Computed values

## Na3Ca3AlSb4 (P6_3mc), neutral Na vacancy defect (Vac_Na), 44 atoms/cell
PBEsol results
theoretical widest band gap in the vicinity of the Fermi level: 0.343 eV
theoretical energy gap between occupied and unoccupied states: 0.000 eV

## V3Ru2Fe2, (0001)-oriented slab, thickness ≈ 12 Å, indices referred to the ordered cell, Co substituted for the outermost Fe
r2SCAN results
remark: doubtful
density of states within about 0.2 eV of the Fermi energy: 0.455 states/eV per atom
spin polarization ratio near the Fermi energy: -10.32 %
maximum site-projected spin moment: 2.674 μ_B

## Hf6VSb2 (P31m), neutral C interstitial, 27-atom cell
r2SCAN results
density of states within about 0.4 eV of the Fermi energy: 0.676 states/eV per atom

## copper aluminum selenide (CuAlSe2) (P4_2/m), neutral antisite Al on the Se sublattice (Al_Se), 32 atoms/cell
PBEsol results
total spin magnetic moment of the cell: 1 μ_B
maximum site-projected spin moment: 0.082 μ_B

## Rb4KF5 (I4/m), (100) slab, d_slab = 8.8 Å
rev-vdW-DF2 results
remark: doubtful: it includes the strain energy of another functional's geometry
surface formation energy: 0.35 J/m²

## V5O12 (P1)
SCAN+rVV10 results
maximum site-projected spin moment: 0.901 μ_B

## Y6SbP2Se3 (P-1)
LDA results
density of states within about 0.4 eV of the Fermi energy: 0.336 states/eV per atom

## 2H-tungsten(IV) sulfide, two-dimensional crystal, 4-layer slab
rev-vdW-DF2 results
orientationally averaged effective hole mass (harmonic average): 0.722 mₑ